Calculated properties

Q: What does HSE06 with spin–orbit coupling give for p-type transport in monoclinic Al2Se5 [C2/m, No. 12]?
A: The Seebeck coefficient at 600 K (doping 1e+18 per cm³) is 673 μV/K, the Seebeck coefficient at 600 K (doping 1e+19 per cm³) is 475 μV/K, the Seebeck coefficient at 600 K (doping 1e+20 per cm³) is 280 μV/K and the Seebeck coefficient at 600 K (doping 1e+21 per cm³) is 103 μV/K.

Q: What does r2SCAN with spin–orbit coupling give for p-type transport in 4H-silicon carbide?
A: The Seebeck coefficient at 600 K (doping 1e+20 per cm³) is 302 μV/K and the Seebeck coefficient at 600 K (doping 1e+21 per cm³) is 122 μV/K.